rhombohedral C$_{3}$Mg$_{2}$Ti$_{5}$ [R$\bar{3}$m] by PBEsol => formation energy -0.6 eV/atom